DFT results

compound & space group & case & experiment & functional & remark & EA [eV] \\
\hline
InAlS3 & P63/mmc & (10-10) surface, 10.2 Å film & - & DFT-PBEsol & - & 4.69 \\
3R-WS$_2$ & - & isolated sheet, 2-layer-thick film & - & optB88-vdW & doubtful & 4.29 \\
skippenite (Bi2Se2Te) & R-3m & sheet, 2 layers & - & RPBE+D3 & - & 4.79 \\
orthorhombic LaSO & Cmce, No. 64 & (110)-oriented surface, film thickness 10.7 Å & - & DFT (r2SCAN) & - & 1.63 \\
ScSbSeTe$_2$ & - & isolated sheet & - & DFT-PBE & doubtful & 4.82 \\
hexagonal GaNbC$_2$ & P6$_3$mc, No. 186 & (10$\bar{1}$0)-oriented surface, film thickness 5.9 Å & - & DFT-PBE & - & 3.34 \\
stishovite (SiO$_2$) & P4$_2$/mnm, No. 136 & (100)-oriented surface, film thickness 14.7 Å & SiO2 (amorphous): electron affinity = 0.9 eV (300 K, approximate) & HSE06@PBE & - & 3.26 \\
cubic BSb & - & (110)-oriented surface, film thickness 3.7 Å & - & r2SCAN+D3(BJ) & - & 4.07 \\
monoclinic Y$_2$HfSiO$_7$ & Cm, No. 8 & (010)-oriented surface, film thickness 9.2 Å & - & DFT-PBE & - & 1.77 \\
rhombohedral ScZnAlO$_4$ & R3m, No. 160 & (11$\bar{2}$0)-oriented surface, film thickness 4.9 Å & - & DFT-PBEsol & - & 3.43 \\
monoclinic AlB$_2$N$_3$ & Cc, No. 9 & (010)-oriented surface, film thickness 8.0 Å & - & DFT-PBEsol & - & 2.92 \\
orthorhombic GaAlN$_2$ & Pmc2$_1$, No. 26 & (010)-oriented surface, film thickness 10.9 Å & - & DFT-PBE & - & 3.47 \\